* Co3ScP2 [P6/mmm, #191]: DFT (PBE) DOS within ~0.2 eV of E_F 0.640 states/eV per atom, spin polarization near E_F 14.02 %, max. atomic spin moment m_s 0.053 μB
* HfCoSi [F-43m]: DFT (PBEsol) DOS within ~0.2 eV of E_F 1.445 states/eV per atom, mean magnitude of the group velocity on the Fermi surface 1.724 10⁵ m/s, spin polarization near E_F -24.90 %, VRH shear modulus G 50.16 GPa, polycrystalline Young's modulus (Hill) 136.7 GPa, elastic stiffness c11 265.3 GPa
* Hf2ZrAl [Pmm2], -1.6% biaxial strain in the (010) plane: DFT (PBEsol) DOS within ~0.2 eV of E_F 0.868 states/eV per atom, mean magnitude of the group velocity on the Fermi surface 2.636 10⁵ m/s, strain-induced change in total energy 6.242 meV per atom, avg. in-plane stress (+ = tension) -3.038 GPa
* Bi2Sn2Ni3 [Cm, #8]: DFT (PBE) DOS within ~0.2 eV of E_F 0.504 states/eV per atom
* SnIn3 [Cmmm, #65]: DFT (LDA) DOS within ~0.2 eV of E_F 0.429 states/eV per atom, mean magnitude of the group velocity on the Fermi surface 10.32 10⁵ m/s
* Al5Cu4Au [Cm, #8]: DFT (PBEsol) DOS within ~0.2 eV of E_F 0.222 states/eV per atom
* Hf2GeSn [R3m]: DFT (PBE) DOS within ~0.2 eV of E_F 0.492 states/eV per atom, mean magnitude of the group velocity on the Fermi surface 4.368 10⁵ m/s, VRH shear modulus G 40.13 GPa, polycrystalline Young's modulus (Hill) 104.5 GPa, elastic stiffness c11 114.1 GPa, elastic stiffness c12 58.16 GPa
* MnVTa2 [P2/m, #10], -1% isotropic strain within the (001) plane: DFT (PBE) DOS within ~0.2 eV of E_F 1.002 states/eV per atom, mean magnitude of the group velocity on the Fermi surface 3.666 10⁵ m/s, strain-induced change in total energy 2.895 meV per atom, avg. in-plane stress (+ = tension) -2.658 GPa